DFT results

[GGA-PBEsol] CsCl-type RhIn in Pm-3m, No. 221: DOS within ~0.2 eV of EF = 0.552 states/eV per atom, mean magnitude of the group velocity on the Fermi surface = 3.834 10⁵ m/s
[rev-vdW-DF2] iron(II) selenide in P4/nmm, No. 129, ultrathin sheet, number of layers: 2 (remark: doubtful): DOS within ~0.2 eV of EF = 0.727 states/eV per atom
[vdW-DF-cx] ZrGa3 in I4/mmm, No. 139, (100) face, 5.8 Å thick film: DOS within ~0.2 eV of EF = 0.649 states/eV per atom
[GGA-PBEsol] CoHf, (110) slab, with a thickness of about 9 Å: DOS within ~0.2 eV of EF = 0.674 states/eV per atom